| Compound | Case | Functional | Remark | Final-state (screening) part of the O 1s shift (relative to the substrate's own line) [eV] |
|---|---|---|---|---|
| (0001) face of wurtzite-structure ZnO after hydroxylation, carrying 5.6 OH bridges per nm² | surface O atom (bonded to H and Zn, and to Zr of the adsorbate; donating an H bond to O; 0.5 Å above the adsorbate-free surface's top heavy atom) beside the adsorbed product of the step O-H* + Zr(NMe2)4 → O-Zr(NMe2)3* + HNMe2, coverage 0.92 per nm² | r2SCAN ΔSCF on r2SCAN+rVV10 geometries | its lab check passed, but had no case like this; the slab has an unscreened polarization field; the product may have lower forms | 0.89 |